Sc$_5$CS$_4$ in C2/m by the RPA on the bulk modulus (on r2SCAN's orbitals) -> RPA bulk modulus 109.7 GPa
AgAlTe2 in I-42d by the RPA on the bulk modulus (on r2SCAN's orbitals) -> RPA bulk modulus 49 GPa